First-principles data

Ba₃Ti₂VO₈ (space group P-3m1) / r²SCAN+U / maximum local spin magnetic moment μ_spin within a sphere 2.18 Bohr magnetons
InCmSe2 (space group R-3m) / r²SCAN+rVV10 / maximum local spin magnetic moment μ_spin within a sphere 6.75 Bohr magnetons
Mn₂ZnN (space group Cmcm) / DFT (r2SCAN) / maximum local spin magnetic moment μ_spin within a sphere 3.05 Bohr magnetons / altermagnetic stabilisation energy, min E_other − min E_AM -233 meV per magnetic atom
sarrabusite (Pb₅Cu(SeO₃)₄Cl₄) / r²SCAN+U / maximum local spin magnetic moment μ_spin within a sphere 0.73 Bohr magnetons / altermagnetic stabilisation energy, min E_other − min E_AM -8.9 meV per magnetic atom
KCa2Fe4As4F2 (space group I4/mmm) / DFT (r2SCAN) / maximum local spin magnetic moment μ_spin within a sphere 2.88 Bohr magnetons / altermagnetic stabilisation energy, min E_other − min E_AM -99 meV per magnetic atom
V₂O₃ (vanadium trioxide) (space group P1) / r²SCAN+U / maximum local spin magnetic moment μ_spin within a sphere 1.53 Bohr magnetons; vs measured: V2O3 (phase not stated): ordered moment 1.2 μB (for V, antiferromagnetic phase)
Cs₃Pu₂ZrTe₆ (space group C2/m) / r²SCAN+rVV10 / maximum local spin magnetic moment μ_spin within a sphere 5.12 Bohr magnetons
Fe₃Pt₄Zn (space group Pmmm) / DFT (r2SCAN) / maximum local spin magnetic moment μ_spin within a sphere 3.37 Bohr magnetons
Mn6AlGe (space group Pm-3) / DFT (r2SCAN) / maximum local spin magnetic moment μ_spin within a sphere 3.31 Bohr magnetons
MgZr₂Co₂ (space group Immm) / DFT (r2SCAN) / maximum local spin magnetic moment μ_spin within a sphere 0.97 Bohr magnetons
trirutile LiFe₂F₆ (space group P4₂nm) / r²SCAN+U / maximum local spin magnetic moment μ_spin within a sphere 4.08 Bohr magnetons / splitting between spin-up and spin-down bands averaged over the top 1 eV of filled states 0.007 eV / average spin splitting within 1 eV above the conduction band minimum 0.009 eV / altermagnetic stabilisation energy, min E_other − min E_AM 1.7 meV per magnetic atom
ZnMnGa₄S₈ (space group P-4) / DFT (r2SCAN) / maximum local spin magnetic moment μ_spin within a sphere 4.18 Bohr magnetons
ScMn₂CP (space group Cmcm) / DFT (r2SCAN) / maximum local spin magnetic moment μ_spin within a sphere 1.96 Bohr magnetons / altermagnetic stabilisation energy, min E_other − min E_AM -59 meV per magnetic atom
Tl2Cu3(SeO3)6 (space group P-1) / DFT (r2SCAN) / maximum local spin magnetic moment μ_spin within a sphere 0.67 Bohr magnetons
MgMnP₂O₇ (space group P-1) / r²SCAN+U / maximum local spin magnetic moment μ_spin within a sphere 4.13 Bohr magnetons
Rb₂YUTe₄ (space group P2/m) / r²SCAN+rVV10 / maximum local spin magnetic moment μ_spin within a sphere 2.82 Bohr magnetons
TlFe(SO₄)₂ (space group R-3) / r²SCAN+U / maximum local spin magnetic moment μ_spin within a sphere 4.07 Bohr magnetons
C14H18Cu2N2O14 (space group P-1) / r²SCAN+rVV10 / maximum local spin magnetic moment μ_spin within a sphere 0.68 Bohr magnetons
Gd₆NiSi₂S₁₄ (space group P3) / DFT (r2SCAN) / maximum local spin magnetic moment μ_spin within a sphere 6.97 Bohr magnetons
Li₆OsN₄ (space group P4₂/nmc) / DFT (r2SCAN) / maximum local spin magnetic moment μ_spin within a sphere 0.63 Bohr magnetons
Tl₃InU₂Se₆ (space group C2/m) / r²SCAN+rVV10 / maximum local spin magnetic moment μ_spin within a sphere 2.45 Bohr magnetons
La₂NiSb (space group Pnma) / r²SCAN+rVV10 / maximum local spin magnetic moment μ_spin within a sphere 0.06 Bohr magnetons / altermagnetic stabilisation energy, min E_other − min E_AM -4.7 meV per magnetic atom
Cs₂U₃WO₁₂ (space group C2/m) / r²SCAN+U / maximum local spin magnetic moment μ_spin within a sphere 0.90 Bohr magnetons / altermagnetic stabilisation energy, min E_other − min E_AM -0.3 meV per magnetic atom
Zr₂Co₂Si (space group Cmmm) / DFT (r2SCAN) / maximum local spin magnetic moment μ_spin within a sphere 1.03 Bohr magnetons
Tl₂AgCuF₈ (space group P-1) / r²SCAN+U / maximum local spin magnetic moment μ_spin within a sphere 0.76 Bohr magnetons
Mn₅Pd₆Cu (space group Immm) / DFT (r2SCAN) / maximum local spin magnetic moment μ_spin within a sphere 4.13 Bohr magnetons
NaAgCrCl₆ (space group C2) / r²SCAN+U / maximum local spin magnetic moment μ_spin within a sphere 2.70 Bohr magnetons
MnTaMoO₆ (space group P4₂nm) / r²SCAN+U / maximum local spin magnetic moment μ_spin within a sphere 4.08 Bohr magnetons / altermagnetic stabilisation energy, min E_other − min E_AM -20 meV per magnetic atom
Y2TaRuSi2 (space group P-4m2) / DFT (r2SCAN) / maximum local spin magnetic moment μ_spin within a sphere 0.17 Bohr magnetons
TlEuS2 (space group R-3m) / r²SCAN+rVV10 / maximum local spin magnetic moment μ_spin within a sphere 6.38 Bohr magnetons
Ti₂Mn₃Al (space group P6₃/mmc) / DFT (r2SCAN) / maximum local spin magnetic moment μ_spin within a sphere 2.86 Bohr magnetons
VMnAl (space group P4/nmm) / DFT (r2SCAN) / maximum local spin magnetic moment μ_spin within a sphere 2.93 Bohr magnetons